Simulation summary

Li₃Al₂ in R-3m, #166; DFT-r2SCAN; net moment 0.0 μB per atom
MgGa₂N₂ in P6₃/mmc, #194; DFT-HSE06; net moment 0.0 μB per atom
CaPbTi₂O₆ in Amm2, #38; r²SCAN+rVV10; net moment 0.0 μB per atom
MgF₂ in Pbcn, #60; DFT-r2SCAN; net moment 0.0 μB per atom
ScNb₃WSe₈ in P6₃/mmc, #194; DFT-r2SCAN; net moment 0.0 μB per atom
CsRh₂Si₂ in I4/mmm, #139; DFT-r2SCAN; net moment 0.0 μB per atom
RaNbO₃ in R-3m, #166; DFT-r2SCAN; net moment 0.0 μB per atom
TmPt2Al in P63/mmc; DFT-r2SCAN (remark: 4f moments left out); net moment 0.0 μB per atom
NiSi2P3 in Cm; DFT-r2SCAN; net moment 0.0 μB per atom
Cu₅Zn₄Ga in R-3m, #166; DFT-r2SCAN; net moment 0.0 μB per atom
Na₄Bi₂Te in I4/mmm, #139; optB86b-vdW; net moment 0.0 μB per atom
tetragonal chalcocite (Cu₂S); DFT-r2SCAN; net moment 0.0 μB per atom
K₂NiB₂S₅ in P2/c, #13; DFT-r2SCAN; net moment 0.0 μB per atom
KNbOBr₄ in C2, #5; optB86b-vdW; net moment 0.0 μB per atom
Pb₂(CO₃)(SeO₃) in R3m, #160; r²SCAN+rVV10; net moment 0.0 μB per atom
AgBiSnS₃ in Cmc2₁, #36; DFT-r2SCAN; net moment 0.0 μB per atom